Fe3CoB4 (Pm, monoclinic) (+1% uniaxial strain along [001]) was studied in PET-OMat-S (machine-learned potential), where its energy relative to the unstrained cell equals 0.587 meV/atom and its uniaxial stress, positive in tension equals 2.439 GPa.
Within r²SCAN, RbLaS2 (R-3m, rhombohedral) (+2% biaxial strain in the (0001) plane) is found to have an energy relative to the unstrained cell of 6.454 meV/atom and a mean in-plane stress, positive in tension of 1.677 GPa.
Within Tersoff (force field), Ge3Si13 (Cm, monoclinic) (+0.8% biaxial strain in the (001) plane) is found to have an energy relative to the unstrained cell of 1.384 meV/atom and a mean in-plane stress, positive in tension of 1.336 GPa.
CoFePt2Ni4 (Pmmm) (+1.6% biaxial strain in the (001) plane, other dimensions held) was studied in EAM (force field), where its energy relative to the unstrained cell equals 7.280 meV/atom and its mean in-plane stress, positive in tension equals 6.016 GPa.
PbSn4SeTe4 (I4/mmm, tetragonal) (+2% biaxial strain in the (001) plane) was studied in GGA-PBEsol, where its energy relative to the unstrained cell equals 9.542 meV/atom and its mean in-plane stress, positive in tension equals 2.391 GPa.
Within GGA-PBE, KCdSb (P4/nmm, tetragonal) (-3% biaxial strain in the (001) plane) is found to have an energy relative to the unstrained cell of 11.26 meV/atom and a mean in-plane stress, positive in tension of -1.519 GPa.
4H-SiC (-0.5% uniaxial strain along [0001]) was studied in Vashishta (force field), where its energy relative to the unstrained cell equals 0.272 meV/atom and its uniaxial stress, positive in tension equals -1.601 GPa.
Within r²SCAN, PbSi4Ge5 (I-4m2, tetragonal) (+2% biaxial strain in the (001) plane, other dimensions held) is found to have an energy relative to the unstrained cell of 9.541 meV/atom and a mean in-plane stress, positive in tension of 3.159 GPa.
t-HfO2 (+2% biaxial strain in the (110) plane, other dimensions held) was studied in GGA-PBEsol (remark: doubtful), where its energy relative to the unstrained cell equals 11.75 meV/atom.
Within MACE-MPA-0 (machine-learned potential), Ru4Ge3Sn (R3, rhombohedral) (+1.6% biaxial strain in the (0001) plane) is found to have an energy relative to the unstrained cell of 7.503 meV/atom and a mean in-plane stress, positive in tension of 4.700 GPa.
Sr2SnTiO6 (Fm-3m, cubic) (-1.2% uniaxial strain along [110]) was studied in PET-OMAD-S+D3(BJ) (machine-learned potential), where its energy relative to the unstrained cell equals 1.389 meV/atom and its uniaxial stress, positive in tension equals -3.037 GPa.
Mg6SnZnSe8 (C2/m) (-3% biaxial strain in the (001) plane) was studied in GGA-PBE, where its energy relative to the unstrained cell equals 15.29 meV/atom and its mean in-plane stress, positive in tension equals -3.907 GPa.
HfTiGeSi3 (C2, monoclinic) (+1% uniaxial strain along [100]) was studied in PET-OMAD-S (machine-learned potential), where its energy relative to the unstrained cell equals 1.160 meV/atom and its uniaxial stress, positive in tension equals 2.413 GPa.
Within PET-OMat-S (machine-learned potential), Ti6AlInC2 (Pmma, orthorhombic) (+1.5% biaxial strain in the (100) plane) is found to have an energy relative to the unstrained cell of 5.846 meV/atom and a mean in-plane stress, positive in tension of 4.118 GPa.
Within GFN1-xTB (tight binding), CuAu-type InGaP2 (-2% biaxial strain in the (001) plane) is found to have an energy relative to the unstrained cell of 6.003 meV/atom and a mean in-plane stress, positive in tension of -2.036 GPa.
WMoN2 (P-3m1) (-1.5% biaxial strain in the (0001) plane, other dimensions held) was studied in SevenNet-l3i5 (machine-learned potential), where its energy relative to the unstrained cell equals 10.58 meV/atom and its mean in-plane stress, positive in tension equals -11.34 GPa.
Ge2N2O (Cmc21, orthorhombic) (+1% biaxial strain in the (001) plane) was studied in PET-OMAD-S (machine-learned potential), where its energy relative to the unstrained cell equals 1.174 meV/atom and its mean in-plane stress, positive in tension equals 1.602 GPa.
Within PET-OMat-S (machine-learned potential), Hf5ZrCN5 (Cm, monoclinic) (-2.4% uniaxial strain along [001], other dimensions held) is found to have an energy relative to the unstrained cell of 9.780 meV/atom and a uniaxial stress, positive in tension of -11.25 GPa.
Within GGA-PBEsol, GeSi4 (R3m, rhombohedral) (+3% uniaxial strain along [11-20]) is found to have an energy relative to the unstrained cell of 8.416 meV/atom and a uniaxial stress, positive in tension of 4.316 GPa.
palmierite-type Ba3Nb2O8 (+3% uniaxial strain along [1-100]) was studied in r²SCAN, where its energy relative to the unstrained cell equals 2.954 meV/atom and its uniaxial stress, positive in tension equals 1.975 GPa.
Co9Cu5 (P3m1, trigonal) (-0.8% biaxial strain in the (0001) plane) was studied in PET-OMat-S (machine-learned potential), where its energy relative to the unstrained cell equals 1.740 meV/atom and its mean in-plane stress, positive in tension equals -3.178 GPa.
Zn7S4Se3 (R3m) (+1.2% biaxial strain in the (0001) plane) was studied in MACE-MPA-0 (machine-learned potential), where its energy relative to the unstrained cell equals 2.509 meV/atom and its mean in-plane stress, positive in tension equals 1.515 GPa.
Li2O (Fm-3m) (+1.2% biaxial strain in the (001) plane) was studied in rigid-ion Morse (force field), where its energy relative to the unstrained cell equals 1.233 meV/atom and its mean in-plane stress, positive in tension equals 1.985 GPa.
A sheet of CoCrCl6 (+4% uniaxial strain along a shortest lattice vector) was studied in MACE-MPA-0 (machine-learned potential), where its energy relative to the unstrained cell equals 3.302 meV/atom and its uniaxial stress, positive in tension equals 0.729 N/m.